DFT results

crystal, space group, functional, net spin moment [μB/atom]
Fe1 Ta4 Zn1, P4/mcc, r²SCAN, 0.0